* C2H6ONCl (space group P21/m, #11): r2SCAN+rVV10 46 component of the elastic stiffness tensor in Voigt notation 1.1 GPa
* Pb6LaO7Br (space group Cmcm, #63): r2SCAN+rVV10 nearest-neighbour bond length d(Pb–O) 2.17 Å, nearest-neighbour bond length d(La–O) 2.53 Å, nearest-neighbour bond length d(Pb–Br) 3.31 Å
* NbI2Br2Cl (space group P-1, #2): r2SCAN+rVV10 absolute value of eQV_zz/h at the chlorine nucleus 13.4 MHz, highest-frequency Cl NQR line 6.68 MHz
* KAgB2Br8 (space group R-3): hybrid DFT (HSE06) calculated E_gap 4.71 eV
* La2Pd4AuSi3 (space group P-4m2): DFT (r2SCAN) Bader volume averaged over La sites 20.9 Å³, Bader volume averaged over Pd sites 20.1 Å³, Bader volume averaged over Au sites 21.0 Å³, Bader volume averaged over Si sites 15.9 Å³
* intermetallic Mg6InGa2 (space group Immm, #71): DFT (r2SCAN) ΔEf -0.11 eV per atom
* Sr2FeN2 (strontium iron nitride) (space group P-1, #2): DFT (r2SCAN) bulk modulus B 74 GPa
* Hf2TiAl3 (space group P63/mmc): DFT (r2SCAN) magnetization M 0.14 μB per atom
* Nb2Mn3Ru (space group C2/m): DFT (r2SCAN) mean atoms-in-molecules (AIM) charge on Nb 0.81 e, mean atoms-in-molecules (AIM) charge on Mn -0.07 e, mean atoms-in-molecules (AIM) charge on Ru -1.41 e
* Li2Mn3PuS6 (lithium manganese plutonium sulfide) (space group C2/m, #12): DFT (r2SCAN) effective mass of electrons at an angle of 8° to [101] 2.9 m0, effective mass of electrons at an angle of 9° to [10−1] 5.5 m0, me*[010] 17 m0
* RbKPdH2 (rubidium potassium palladium hydride) (space group I4mm, #107): DFT (r2SCAN) mean atoms-in-molecules (AIM) charge on Rb 0.75 e, mean atoms-in-molecules (AIM) charge on K 0.78 e, mean atoms-in-molecules (AIM) charge on Pd -0.53 e, mean atoms-in-molecules (AIM) charge on H -0.50 e
* Li4GeTcO6 (space group C2): DFT (r2SCAN) magnetization M 0.00 μB per atom
* Ag6InSb (silver indium antimonide) (space group Pmm2, #25): DFT (r2SCAN) absorptive part of the interband relative permittivity at 3 eV 12, absorptive part of the interband relative permittivity at 5 eV 4.0
* Li3Sc2TiS6 (space group C2/m): DFT (r2SCAN) density of states effective mass for electrons 1.8 m0, effective density of states for electrons at T = 300 K 5.9e+19 cm^-3, energy of the next same-spin conduction band above the lowest conduction band 0.15 eV, hole eff. mass 3.5 m0, DOS effective mass m*_DOS (holes) 9.9 m0, hole effective density of states (Nv) at 300 K 7.8e+20 cm^-3
* K2PtPuO6 (potassium platinum plutonium oxide) (space group Fm-3m, #225): DFT (r2SCAN) saturation magnetization 0.17 T, spin polarization at the Fermi level 100 %
* Ag2PbMgCl6 (silver lead magnesium chloride) (space group R3, #146): r2SCAN shifted to the HSE06 gap + SOC static refractive index n(0) 1.94, optical permittivity ε_opt 3.76, refractive index at a wavelength of 589 nm 1.99, zero-frequency electronic birefringence Δn(0) 0.029, birefringence at 589 nm 0.033, Abbe value 24
* RaSr2OsO6(O2) (space group P2/m, #10): hybrid DFT (HSE06) calculated smallest direct band-gap energy Eg,dir 1.29 eV, calculated band gap with SOC 1.10 eV, calculated smallest same-k valence-to-conduction gap with SOC 1.21 eV
* intermetallic CrNi3Pt4 (space group I4/mmm, #139): DFT (r2SCAN) chromium site moment -3.02 μB, platinum site moment 0.26 μB
* Rb4AgCl6 (space group P4/mnc): r2SCAN+rVV10 ΔEf -1.83 eV per atom
* intermetallic Y3Ni2In4 (space group P-6, #174): DFT (r2SCAN) absorptive part of the interband relative permittivity at 3 eV 16, absorptive part of the interband relative permittivity at 5 eV 7.1
* intermetallic HfNiRhZn (space group F-43m, #216): DFT (r2SCAN) nearest-neighbour bond length d(Hf–Ni) 2.66 Å, nearest-neighbour bond length d(Hf–Rh) 2.66 Å, nearest-neighbour bond length d(Ni–Zn) 2.66 Å
* Ba2Zn2GeSi (space group P4mm, #99): DFT (r2SCAN) absorptive part of the interband relative permittivity at 3 eV 17, absorptive part of the interband relative permittivity at 5 eV 5.5
* α-LiNH2 (space group I-4, #82): DFT (r2SCAN) valence-band hole effective mass within the ab plane 4.7 m0
* In3SbTe6 (space group P21/m, #11): r2SCAN+rVV10 shifted to the HSE06 gap static refractive index n(0) 4.36, optical permittivity ε_opt 19.0, refractive index at a wavelength of 589 nm 4.17, zero-frequency electronic birefringence Δn(0) 0.446, birefringence at 589 nm 0.629, direct absorption onset at α = 1 μm⁻¹ 0.72 eV
* SrYAgCl6 (strontium yttrium silver chloride) (space group P-31c, #163): r2SCAN+rVV10 Bader volume averaged over Ag sites 19.3 Å³, Bader volume averaged over Sr sites 19.1 Å³, Bader volume averaged over Y sites 13.9 Å³, Bader volume averaged over Cl sites 33.1 Å³
* intermetallic MoPt6Al (space group P4/mmm, #123): DFT (r2SCAN) mean atoms-in-molecules (AIM) charge on Mo 1.28 e, mean atoms-in-molecules (AIM) charge on Pt -0.56 e, mean atoms-in-molecules (AIM) charge on Al 2.10 e
* intermetallic Cu2Au6Sn (space group C2/m, #12): DFT (r2SCAN) mean atomic volume 17.0 Å^3/atom
* Ti2Te3 (space group P-31c): r2SCAN+rVV10 tellurium site moment -0.04 μB
* intermetallic Ba4GaSn (space group P-1, #2): DFT (r2SCAN) magnetization M 0.15 μB per atom
* intermetallic SrScRh2 (space group P4/mmm, #123): DFT (r2SCAN) reflectance at a wavelength of 450 nm 39 %, reflectance at a wavelength of 550 nm 46 %, reflectance at a wavelength of 633 nm 52 %, reflectance at a wavelength of 650 nm 53 %
* intermetallic Er3Os (space group Pnma, #62): DFT (r2SCAN) absorption cross section per particle volume (C_abs/V) for a small sphere immersed in water, 400 to 700 nm 14 μm²/μm³, absorption cross section per particle volume (C_abs/V) for a small sphere immersed in water, 700 to 1350 nm 5.9 μm²/μm³
* Pd8Ga2Si (palladium gallium silicide) (space group C2/m, #12): DFT (r2SCAN) Re(ε) at 633 nm -5.1, imaginary permittivity ε″ at 633 nm 20